Benchmark for monoclinic CrF2

Formation energy
- calculated, PBE+U: -2.853 eV/atom
- calculated, PBE: -2.212 eV/atom
- expt.: -778 kJ/mol, or -2.688 eV/atom (formation enthalpy, 298 K)